Cl<sub>6</sub>LiRbTe in No. 149 / DFT (PBEsol) / mean electron mass: 1.69 electron masses
BeZn3SeTe3 in Pmm2 / r2SCAN meta-GGA / mean electron mass: 0.20 electron masses
As<sub>2</sub>SbSr in No. 12 / r2SCAN meta-GGA (remark: doubtful: the gap is so narrow that the bands may be inverted) / mean electron mass: 0.31 electron masses
AsCa<sub>3</sub>ClMgSe<sub>2</sub> in No. 71 / WC / mean electron mass: 0.22 electron masses
Ca<sub>2</sub>F<sub>6</sub>Sr in No. 162 / vdW-DF3-opt2 / mean electron mass: 0.57 electron masses
BaB2SiTe6 in P1 / optB86b-vdW (remark: doubtful) / mean electron mass: 0.53 electron masses
B<sub>2</sub>GaLuO<sub>6</sub> in No. 148 / DFT (PBEsol) / mean electron mass: 0.58 electron masses
LiNaSe in No. 131 / DFT (PBEsol) / mean electron mass: 0.25 electron masses
NaRhTe<sub>2</sub> in No. 164 / TASK (remark: doubtful) / mean electron mass: 0.28 electron masses
CaGa<sub>2</sub>O<sub>5</sub>Pb in No. 8 / r2SCAN meta-GGA / mean electron mass: 0.36 electron masses
Cd5STe2Se2 in P1 / BEEF-vdW / mean electron mass: 0.06 electron masses
Hg<sub>2</sub>SSe<sub>3</sub>Zn<sub>2</sub> in No. 156 / HISS+SOC / mean electron mass: 0.11 electron masses
Sr3BrCl5 in Amm2 / MS2 / mean electron mass: 0.62 electron masses
ZnBe4Se2Te3 in I-4m2 / DFT (PBEsol) / mean electron mass: 0.29 electron masses
Br<sub>6</sub>Fr<sub>2</sub>KY in No. 225 / r2SCAN meta-GGA (remark: doubtful) / mean electron mass: 0.78 electron masses
Ag<sub>2</sub>LiS<sub>4</sub>Sb in No. 82 / r2SCAN meta-GGA / mean electron mass: 0.25 electron masses